(Ca, Hf) co-doped layered hexagonal Al0.75Sc0.25N with 8.33% Ca and 8.33% Hf on the cation sites, layers held flat, stress-free, one quasi-random Al28Sc12Hf4Ca4N48 cell | r2SCAN+rVV10 | average QTAIM atomic charge of Al 2.50 e | average QTAIM atomic charge of Hf 2.35 e | average QTAIM atomic charge of Sc 1.89 e | average QTAIM atomic charge of Ca 1.40 e | average QTAIM atomic charge of N -2.24 e